Calculated properties

HgCdSe<sub>2</sub> [P3m1, trigonal], at the lattice parameters of HgZnSe<sub>2</sub>
functional: PET-OMat-S (machine-learned potential)
lowest zone-centre optic mode frequency (negative when imaginary): 13.11 cm^-1

hcp Ti
functional: PBE
lowest zone-centre optic mode frequency (negative when imaginary): 133.4 cm^-1

NiZnSn2 [P-3m1], -3% biaxial strain in the (0001) plane, other dimensions held
functional: SevenNet-l3i5 (machine-learned potential)
lowest zone-centre optic mode frequency (negative when imaginary): 109.8 cm^-1

TlHg<sub>3</sub>O<sub>2</sub> [Pmma, orthorhombic]
functional: MACE-MPA-0 (machine-learned potential)
remark: doubtful: it relaxed to a cell whose proportions differ from the given one's by over 8%
lowest zone-centre optic mode frequency (negative when imaginary): -211.2 cm^-1

VWSi<sub>4</sub> [Amm2, orthorhombic]
functional: PET-OMat-S (machine-learned potential)
lowest zone-centre optic mode frequency (negative when imaginary): 125.0 cm^-1

AuSbSSe [R3m, rhombohedral]
functional: PBEsol
lowest zone-centre optic mode frequency (negative when imaginary): 37.38 cm^-1

InGaSb<sub>2</sub> [P3m1, trigonal]
functional: PBEsol+D3
lowest zone-centre optic mode frequency (negative when imaginary): 29.34 cm^-1

AlB<sub>2</sub> [P6/mmm, hexagonal], (0001) plane strained biaxially by -3%
functional: PBEsol
lowest zone-centre optic mode frequency (negative when imaginary): 331.3 cm^-1

PbCdSeTe [R3m, rhombohedral], at 6 GPa
functional: PET-OMat-S (machine-learned potential)
lowest zone-centre optic mode frequency (negative when imaginary): 71.90 cm^-1

V<sub>4</sub>Al<sub>2</sub>CO [P-3m1, trigonal]
functional: MACE-MPA-0 (machine-learned potential)
lowest zone-centre optic mode frequency (negative when imaginary): 103.2 cm^-1

hexagonal-diamond Ge, (10-10) plane strained biaxially by -1.6%
functional: Tersoff (force field)
lowest zone-centre optic mode frequency (negative when imaginary): 108.8 cm^-1

Mn<sub>2</sub>IrCo [C2/m, monoclinic]
functional: PET-OMat-S (machine-learned potential)
remark: not the ground state
lowest zone-centre optic mode frequency (negative when imaginary): 125.1 cm^-1

AsSbSeTe<sub>2</sub> [R3m, rhombohedral]
functional: PET-OMAD-S+D3(BJ) (machine-learned potential)
lowest zone-centre optic mode frequency (negative when imaginary): 55.23 cm^-1

MnPdNi6 [P4/mmm]
functional: PET-OMat-S (machine-learned potential)
lowest zone-centre optic mode frequency (negative when imaginary): 122.4 cm^-1

Pd<sub>2</sub>Co<sub>2</sub>GeSi [P-6m2, hexagonal]
functional: PET-OMat-S (machine-learned potential)
remark: not the ground state
lowest zone-centre optic mode frequency (negative when imaginary): 66.93 cm^-1

InGa<sub>2</sub>As<sub>3</sub> [Imm2, orthorhombic], under uniaxial strain of +1.5% in the [001] direction
functional: GFN1-xTB (tight binding)
lowest zone-centre optic mode frequency (negative when imaginary): 37.37 cm^-1